Calculated properties

Formula & Theory & Memory window [V] & Log10 of the retention time in s & Log10 of the erase time in s \\
\hline
vacancy (CN = 4 site) with a neighboring Si atom in HfO$_{2}$ (thickness 3.5 nm, 3.2 nm SiO$_{2}$ underlayer) & VASP (PBEsol, Makov-Payne) & 4.30 & 7.83 & -0.242 \\